{"formula": "Ge2 Si5 Sn1", "sg": "P3m1, no. 156", "case": "cobalt at the silicon position (site 4 of 10), substitution level 1/30", "xc": "LDA", "remark": "doubtful: it includes the strain energy of another functional's geometry", "substitution energy E_sub [eV]": 1.57}
{"formula": "Al3 As3 In1 P1", "sg": "Pmm2, no. 25", "case": "magnesium at the indium position, substitution level 1/4", "xc": "r2SCAN+rVV10", "substitution energy E_sub [eV]": 0.20}
{"formula": "C54 TiSi₂", "sg": "Fddd, no. 70", "case": "gadolinium at the titanium position, substitution level 1/12", "xc": "GGA-PBEsol", "substitution energy E_sub [eV]": 2.33}
{"formula": "As1 Mg2 Ni3", "sg": "P6₃/mmc, no. 194", "case": "indium at the magnesium position, substitution level 1/12", "xc": "rev-vdW-DF2", "remark": "doubtful: it includes the strain energy of another functional's geometry", "substitution energy E_sub [eV]": 0.33}